Calculations on In$_{6}$GaP$_{4}$As$_{3}$ [R3m, no. 160] with PBEsol (remark: doubtful: the gap is so narrow that the bands may be crossed or inverted) yield a computed minimum direct band gap of 0.020 eV.
With HSE06, we obtain for MgSnAs$_{2}$ [Pna2$_{1}$, no. 33] a lowest zone-center optical phonon frequency (negative if imaginary) of 49.48 cm^-1.
With GFN1-xTB (tight binding), we obtain for In$_{5}$As$_{4}$Sb [R3m, no. 160] (at p = 2 GPa) (remark: without LO-TO splitting) a top zone-centre optical mode of 247 cm^-1.
With r2SCAN+D3(BJ)-ATM, we obtain for Cs$_{2}$PdF$_{6}$ [P$\bar{3}$m1, no. 164] a lowest zone-center optical phonon frequency (negative if imaginary) of 60.43 cm^-1, a mean electronic dielectric constant ε$_{∞}$ of 2.570, an orientationally averaged refractive index in the long-wavelength limit of 1.603 and a signed birefringence (n$_{ε}$ − n$_{ω}$) of -0.035.
Calculations on aluminum orthoniobate [Cmmm, no. 65] (+3% [100] uniaxial strain) with SCAN+rVV10 yield a V/N of 10.5 Å³ per atom.
Calculations on nickel monoboride [P6$_{3}$/mmc, no. 194] with HSE06 yield an electronic DOS in a window of about ±0.2 eV centered on the Fermi energy of 0.300 states/eV per atom and an average electron speed at the Fermi level of 6.814 10⁵ m/s.
Calculations on Ag2MnSnS4 [I-42m] with r2SCAN+rVV10 yield a computed band gap of 0.96 eV. Experimentally, Ag2MnSnS4 (monoclinic) has a band gap of 2.0 eV.
Calculations on Pb$_{2}$HgO$_{2}$I$_{2}$ [C2/m, no. 12] with LDA yield a formation enthalpy of -1.00 eV per atom.
Calculations on MgZrGa$_{2}$ [P4/mmm, no. 123] with MS2 yield a V/N of 17.7 Å³ per atom.
With HISS, we obtain for NiPd$_{3}$In$_{2}$ [P$\bar{3}$m1, no. 164] a computed band gap of 0.00 eV.
Calculations on MgScIrNi [F$\bar{4}$3m, no. 216] with r2SCAN yield a formation enthalpy of -0.59 eV per atom.
Calculations on TiNi$_{5}$P [P4/mmm, no. 123] with LDA (VWN) yield an electronic DOS in a window of about ±0.2 eV centered on the Fermi energy of 0.523 states/eV per atom.
With r2SCAN, we obtain for platinum digermanide [Pnnm, no. 58] (+2.4% [001] uniaxial strain) (remark: without LO-TO splitting) a top zone-centre optical mode of 244 cm^-1.
Calculations on Y2TeSe [R3m] (+1.5% uniaxial strain along [11-20], other dimensions held) with LDA yield an electronic DOS in a window of about ±0.2 eV centered on the Fermi energy of 0.208 states/eV per atom.
Calculations on PbAu$_{2}$ZnGa [P3m1, no. 156] with HSE06 yield a lowest zone-center optical phonon frequency (negative if imaginary) of 40.20 cm^-1.
Calculations on BeZn4Se5 [I-4] with PBEsol+D3(BJ) yield a computed minimum direct band gap of 1.663 eV.
With Stillinger-Weber (force field), we obtain for Cd$_{4}$SSe$_{2}$Te [P$\bar{4}$m2, no. 115] (remark: without LO-TO splitting) a top zone-centre optical mode of 364 cm^-1.
With HSE12, we obtain for B$_{4}$P$_{2}$AsSb [Amm2, no. 38] a computed band gap of 1.52 eV.
With GW (G0W0 from HSE06), we obtain for MgLa$_{2}$GeO$_{6}$ [R$\bar{3}$, no. 148] (at p = 10 GPa) a computed band gap of 6.76 eV.
With PBEsol, we obtain for CsHgInBr$_{6}$ [P312, no. 149] (remark: without LO-TO splitting) a top zone-centre optical mode of 181 cm^-1.
With HSE06, we obtain for Fr$_{4}$Na$_{4}$Te$_{3}$Se [I4mm, no. 107] (+3% strain along [110], no Poisson relaxation) a computed band gap of 2.31 eV.
With r2SCAN, we obtain for BaAuGaGe2 [I-4m2] a ρλ along the c-axis of 31.06 10⁻¹⁶ Ω m².
Calculations on CdInAlO$_{4}$ [Imma, no. 74] with PET-MAD-S 1.6 (machine-learned potential) yield a V/N of 12.0 Å³ per atom.
Calculations on hcp elemental ruthenium [P6$_{3}$/mmc, no. 194] (-2% [1$\bar{1}$00] uniaxial strain) with GFN1-xTB (tight binding) yield an energy relative to the unstrained structure of 6.777 meV atom⁻¹ and an applied uniaxial stress (σ > 0 for tension) of -8.161 GPa.